Computed values

According to r2SCAN-L, W10AgAu (C2/m) has an average volume per atom of 16 Å³ per atom. According to PET-OMAD-S (machine-learned potential), Sc3InAl2N6 (P3m1) has a lowest optical-branch frequency at the BZ center (negative for an imaginary mode) of 90.74 cm^-1, an average lattice thermal conductivity at room temperature of 9.173 W m⁻¹ K⁻¹, a lattice contribution to the thermal conductivity normal to the c axis at room temperature of 9.803 W m⁻¹ K⁻¹, a lattice thermal conductivity parallel to c (300 K) of 7.912 W m⁻¹ K⁻¹ and an orientation-averaged phonon thermal conductivity at room temperature for isotopically pure material of 9.178 W m⁻¹ K⁻¹. At the HSE06 hybrid DFT level, TiMo2Co (Imm2) shows a net spin moment of 0.4 μB/atom. At the HSE12 level, TaMo8 (I4/mmm) (remark: without LO-TO splitting) shows an ω_max(Γ) of 304 cm^-1.